Calculated properties

[r2SCAN+rVV10] hexagonal Tm(0001)/tetragonal MgF₂(100) interface: smallest cross-interface atomic separation = 2.18 Å, interface dipole Δ = -0.628 eV
[r2SCAN+rVV10] orthorhombic Cu₂GeTe₃(010)/orthorhombic P₂O₅(100) interface (remark: this method failed a lab check: work of separation): work of separation per unit area = 0.109 J m-2
[r2SCAN+rVV10] PtTe bilayer: normal stiffness K_n = 108 GPa/nm, tangential stiffness = 42.8 GPa/nm, spacing between the closest atomic planes of the two layers = 2.74 Å
[DFT (r2SCAN)] orthorhombic Be₂NiSiV₂ [Cmcm]: magnetization M = 0.00 Bohr magnetons per atom
[DFT (r2SCAN)] trigonal Co₃SbSi₅ [P3̄m1]: E_form = -0.29 eV/atom
[r2SCAN+rVV10] cubic YP(100)/cubic CdS(110) interface (remark: this method failed a lab check: work of separation): work of separation per unit area = 1.02 J m-2
[r2SCAN+rVV10] Ir(001) bonded to CaZrO₃(001) (remark: this method failed a lab check: a work of adhesion's change between two substrates): interface separation energy = 2.10 J m-2, W_ad (capped at 2γ_metal) = 2.10 J m-2, equilibrium wetting angle θ_eq = 114 °
[r2SCAN+rVV10 with HSE06 band edges] cubic ZnTe(100) on tetragonal Ba₃In₂O₆(001): barrier height for holes going from ZnTe to Ba₃In₂O₆ = 1.95 eV, barrier height for electrons going from Ba₃In₂O₆ to ZnTe = 1.86 eV